Computed values

Crystal & Symmetry & Method & Result \\
\hline
CrFe6Ge & Pm-3 & r²SCAN & Im ε$_{inter}$ at ħω = 3 eV 16; Im ε$_{inter}$ at ħω = 5 eV 7.6 \\
Y$_2$Au$_3$Al & Fmmm & r²SCAN & Im ε$_{inter}$ at ħω = 3 eV 6.4; Im ε$_{inter}$ at ħω = 5 eV 7.4 \\
Ba$_2$SrPd$_2$ & Immm & r²SCAN & Im ε$_{inter}$ at ħω = 3 eV 8.2; Im ε$_{inter}$ at ħω = 5 eV 2.6 \\
Rb$_2$UPuSe$_6$ & Fm$\bar{3}$m & r2SCAN+rVV10 & Im ε$_{inter}$ at ħω = 0.5 eV 13; Im ε$_{inter}$ at ħω = 0.75 eV 6.3; Im ε$_{inter}$ at ħω = 1 eV 5.1; Im ε$_{inter}$ at ħω = 1.25 eV 6.3; Im ε$_{inter}$ at ħω = 1.5 eV 7.8; Im ε$_{inter}$ at ħω = 2 eV 3.6 \\
Au$_2$ZrGe & P4/mmm & r²SCAN & Im ε$_{inter}$ at ħω = 3 eV 14; Im ε$_{inter}$ at ħω = 5 eV 8.9 \\
Ag$_5$In$_2$ & Cccm & r²SCAN & Im ε$_{inter}$ at ħω = 3 eV 4.2; Im ε$_{inter}$ at ħω = 5 eV 3.4 \\
LaNi4P3 & P4/mmm & r²SCAN & Im ε$_{inter}$ at ħω = 3 eV 7.7; Im ε$_{inter}$ at ħω = 5 eV 8.6 \\
PdAu$_2$Bi$_4$ & R$\bar{3}$m & r2SCAN+rVV10 & Im ε$_{inter}$ at ħω = 0.5 eV 102; Im ε$_{inter}$ at ħω = 0.75 eV 53; Im ε$_{inter}$ at ħω = 1 eV 42; Im ε$_{inter}$ at ħω = 1.25 eV 31; Im ε$_{inter}$ at ħω = 1.5 eV 24; Im ε$_{inter}$ at ħω = 2 eV 20 \\
Pd6Ag2BP & R-3 & r²SCAN & Im ε$_{inter}$ at ħω = 3 eV 12; Im ε$_{inter}$ at ħω = 5 eV 6.3 \\
K2Mg5Sn3 & I4/mmm & r²SCAN & Im ε$_{inter}$ at ħω = 0.5 eV 6.3; Im ε$_{inter}$ at ħω = 0.75 eV 3.3; Im ε$_{inter}$ at ħω = 1 eV 6.3; Im ε$_{inter}$ at ħω = 1.25 eV 5.6; Im ε$_{inter}$ at ħω = 1.5 eV 12; Im ε$_{inter}$ at ħω = 2 eV 24 \\
Y$_2$Zn$_3$Ge$_4$ & Cmce & r²SCAN & Im ε$_{inter}$ at ħω = 3 eV 19; Im ε$_{inter}$ at ħω = 5 eV 8.3 \\
Zr$_4$NiPd & P4/mcc & r²SCAN & Im ε$_{inter}$ at ħω = 3 eV 14; Im ε$_{inter}$ at ħω = 5 eV 8.7 \\